Within r²SCAN+rVV10, the band of the O-H stretch of hydrogen-bonded OH bonded to Si (2 modes per cell) at the reacting site after the step O-MoCl4* + N2H4 → O-MoCl3(NHNH2)* + HCl (earlier: MoCl5 binds at O-H and loses Cl as HCl) on α-cristobalite SiO2(101) with 4.9 single silanols per nm² (1.6 nm² cell) (remark: such values missed their lab check in r2SCAN+rVV10; the product may have lower forms) is found to have a harmonic wavenumber (intensity-weighted mean) of 3583 cm-1 and a harmonic wavenumber with D in place of H of 2612 cm-1.